Computed values

| compound | space group | functional | remark | LO phonon at Γ [cm⁻¹] | measured |
|---|---|---|---|---|---|
| sulvanite Cu3S4V | P-43m | DFT (r2SCAN) | the highest of several | 459 | - |
| perovskite potassium trifluoromagnesate | - | r²SCANh | the highest of several | 572 | - |
| anatase (titanium(IV) oxide) | - | HSE06+D3 | the highest of several in any direction | 908 | - |
| scheelite-type barium tungsten oxide | - | DFT (r2SCAN) | the highest of several in any direction | 901 | - |
| perovskite potassium trifluorocuprate(II) | I4/mcm | r²SCAN+rVV10 | the highest of several in any direction; with HSE06's ε∞ | 576 | - |
| chalcopyrite-type zinc germanium diphosphide | - | revPBE | the highest of several in any direction | 374 | - |
| scheelite-type strontium molybdate(VI) | - | DFT (PBE) | the highest of several in any direction | 884 | - |
| tetragonal sodium tetrathiophosphate | P-421c | revPBE+D3 | the highest of several in any direction | 554 | - |
| mercury thiochromite | Fd-3m | hybrid DFT (HSE06) | the highest of several | 387 | - |
| LaVO4 | P21/c | HSEsol | the highest of several in any direction | 984 | - |
| tetragonal yttrium(III) phosphate | - | DFT (PBE) | the highest of several in any direction | 1135 | - |
| olivine-type lithium nickel phosphate | - | PBE+U | the highest of several in any direction | 1127 | - |
| monoclinic digallium trisulfide | - | BLYP | the highest of several in any direction | 390 | Ga2S3 (γ, F-43m): zone-centre LO phonon 10.8 THz (298 K, infrared reflectivity) |
| rutile manganous fluoride | P42/mnm | revPBE | the highest of several in any direction | 433 | - |
| rutile tin(IV) oxide | P42/mnm | r²SCANh | the highest of several in any direction | 762 | - |
| rutile ruthenia | - | HSE06+D3 | the highest of several in any direction | 810 | - |